ZnGa₂Al (P4/mmm) / r2SCAN / Zn 3d PDOS per atom integrated over occupied states 9.9 / occupied Zn 3d band centre relative to EF -7.90 eV / Ga 4s PDOS per atom integrated over occupied states 1.2 / occupied Ga 4s band centre relative to EF -5.86 eV / Ga 4p PDOS per atom integrated over occupied states 2.2 / occupied Ga 4p band centre relative to EF -4.49 eV
MnPtZnGa (I4̄m2) / r2SCAN / unsigned on-site spin magnetic moment (Mn, w/ SOC) 3.84 μB
Sr₄Pd₃Pt (Pmm2) / r2SCAN / width of the photon-energy range with hyperbolic dispersion 0.00 eV / mean imaginary dielectric constant ε₂ due to interband transitions at wavelengths of 800 to 2500 nm 26
FeInF6 (P-31c) / r2SCAN+U / average Bader volume of Fe 7.2 Å³ / average Bader volume of In 11.1 Å³ / average Bader volume of F 14.4 Å³
skutterudite Sn₃Ir₂S₃ / HSE06 / calculated smallest direct gap 1.36 eV / calculated E_gap with SO coupling 1.34 eV / calculated direct band gap with SOC 1.40 eV
HfFeCoSi₂ (I4̄m2), 57Fe Mössbauer spectrum / r2SCAN / δIS (Fe, rel. to α-Fe) 0.07 mm/s / ΔEQ(Fe) 0.11 mm/s / principal EFG component Vzz at the Fe site 0.68 ×10²¹ V/m² / electric field gradient asymmetry η at the iron nucleus 0.00
K₂MgH₄ (I4/mmm) / r2SCAN / electron band mass 0.48 m₀
LaCoSi3 (I4mm) / r2SCAN / R(450 nm) 52 % / R(550 nm) 54 % / R(633 nm) 55 % / R(650 nm) 56 %
Mg4NiPt15 (P4/mmm) / r2SCAN / 3d-projected local density of states at the Fermi level per eV per nickel atom 2.03 / 5d-projected local density of states at the Fermi level per eV per platinum atom 0.87
SrGe₂VO₇ (C2) / r2SCAN+U / magnitude of the Ge quadrupole coupling constant 45.6 MHz / highest ν_NQR(Ge) 7.51 MHz / principal EFG component Vzz at the V site 1.44 ×10²¹ V/m² / electric field gradient asymmetry η at the vanadium nucleus 0.46 / magnitude of the V quadrupole coupling constant 1.80 MHz / highest ν_NQR(V) 0.378 MHz
Y₈CoGa₂ (C2/m) / r2SCAN / Ga 4p PDOS per atom integrated over occupied states 2.6 / occupied Ga 4p band centre relative to EF -1.74 eV
Nb₄MoSn₂Si (I4/mcm) / r2SCAN / DOS at EF 0.65 per eV per atom
Cs₈Bi₂S (Immm) / r2SCAN+rVV10 / E_hull 22 meV/atom / energy of cohesion 2.03 eV atom⁻¹ / volumetric mass density 4.73 g/cm^3 / formation energy with SOC -0.713 eV atom⁻¹
La₄Ru₂Ag₃ (C2/c) / r2SCAN / La 5d PDOS per atom integrated over occupied states 2.1 / occupied La 5d band centre relative to EF -2.04 eV / La 4f PDOS per atom integrated over occupied states 0.2 / occupied La 4f band centre relative to EF -1.86 eV / Ru 4d PDOS per atom integrated over occupied states 7.4 / occupied Ru 4d band centre relative to EF -2.28 eV
Ru₂Si (C2/m), 99Ru Mössbauer spectrum / r2SCAN / site-averaged isomer shift δIS (rel. to Ru metal) -0.21 mm/s
dizinc titanate (Imma) / r2SCAN / DOS effective mass md* of the conduction band 1.1 m₀ / CB effective density of states at room temperature 2.9e+19 cm^-3 / energy difference between the first and second conduction bands 0.69 eV / effective mass (holes) 1.5 m₀ / valence-band density-of-states effective mass 1.7 m₀ / VB effective density of states at room temperature 5.8e+19 cm^-3